optB86b-vdW gives a parallel bilayer of Bi2Se3 in AbCaB CaBcA stacking (sites lettered from the bottom, anions in capitals) (remark: not checked against measurements; sensitive to the choice of valence shells) an interlayer spacing between the facing atomic planes of 2.625 Å.
r²SCAN+rVV10 predicts that an antiparallel bilayer of Bi2Te3 in AbCaB CbAcB stacking (sites lettered from the bottom, anions in capitals) has an interlayer spacing between the facing atomic planes of 3.094 Å, an interlayer shear mode of rigid layers of 10.4 cm-1 and an interlayer breathing mode of rigid layers of 17.1 cm-1.
r²SCAN+rVV10 predicts that a bilayer of GaSe-type In2SeTe (Te-In-In-Se from the bottom) on GaSe-type In2SeTe (Se-In-In-Te from the bottom) in AbbA BaaB stacking (sites lettered from the bottom, anions in capitals) (remark: not checked against measurements) has an interlayer spacing between the facing atomic planes of 3.443 Å, an interlayer shear mode of rigid layers of 11.5 cm-1 and an interlayer breathing mode of rigid layers of 21.3 cm-1.
LDA predicts that a bilayer of WSiGeN4 (N-Si-N-W-N-Ge-N from the bottom) in AbBcBbA BcCaCcB stacking (sites lettered from the bottom, anions in capitals) (remark: not checked against measurements) has an interlayer spacing between the facing atomic planes of 2.949 Å, an electrostatic potential step (vacuum above minus below) of -878.3 mV, an interlayer shear mode of rigid layers of 13.2 cm-1 and an interlayer breathing mode of rigid layers of 22.4 cm-1.
r²SCAN+rVV10 predicts that a bilayer of WSiGeN4 (N-Si-N-W-N-Ge-N from the bottom) on WSi2N4 in AbBcBbA BcCaCcB stacking (sites lettered from the bottom, anions in capitals, strained to a common lattice) (remark: not checked against measurements) has an interlayer spacing between the facing atomic planes of 2.999 Å, an electrostatic potential step (vacuum above minus below) of -410.3 mV, an interlayer shear mode of rigid layers of 15.3 cm-1, an interlayer breathing mode of rigid layers of 27.3 cm-1 and an electron transfer from the lower layer to the upper of -2.90 ×10¹² cm⁻².